Computed values

r2SCAN gives Y3InN (Pm-3m) a strain ε of the best symmetry-retaining coincidence lattice with ZnO(0001) of 4.9 %, a minimum coincidence cell area A_min on ZnO(0001) for misfit up to 2% of 118 Å², an epitaxial strain on ZnO(0001) (best simple symmetry-preserving lattice match) of 4.9 % and a misfit strain for the best simple lattice match to ZnO(0001) of 4.9 %.
r2SCAN+rVV10 with HSE06 band edges gives R-3c IrF3(0001) on Pnma SrCO3(100) a valence band offset ΔE_v (positive if lower in the substrate) of 1.51 eV and a conduction band offset ΔE_c (positive if lower in the substrate) of -1.67 eV.
r2SCAN+rVV10 with HSE06 band edges predicts that a CsCuO(010) [Cmcm]/CuInO2(01-12) [R-3m] stack, coincidence cell 2 has a valence band offset ΔE_v (positive if lower in the substrate) of -0.570 eV and a conduction band offset ΔE_c (positive if lower in the substrate) of -0.0693 eV.
r2SCAN+rVV10 with HSE06 band edges predicts that a BaF2(111) [Fm-3m]/Ca2AsI(0001) [R-3m] stack has a valence band offset ΔE_v (positive if lower in the substrate) of -4.10 eV and a conduction band offset ΔE_c (positive if lower in the substrate) of 2.64 eV.